In3GaAl2N6 in P3m1, +0.5% biaxial strain in the (10-10) plane / r²SCAN / E_strain 0.514 meV atom⁻¹ / avg. in-plane stress (+ = tension) 1.540 GPa
HfTiMoN3 in P3m1, (11-20) biaxial strain, ε = -4.5% / PET-OMat-S (machine-learned potential) / E_strain 51.51 meV atom⁻¹ / avg. in-plane stress (+ = tension) -20.34 GPa
low cristobalite (SiO2), [001] axis strained uniaxially by +1% / non-SCC DFTB (tight binding) / E_strain 0.159 meV atom⁻¹ / applied uniaxial stress (σ > 0 for tension) 0.388 GPa
InFeO3 in P63/mmc, +3.6% shear, axes [0001] and [11-20] / PET-OMat-S (machine-learned potential) / E_strain 3.937 meV atom⁻¹ / shear stress τ 2.861 GPa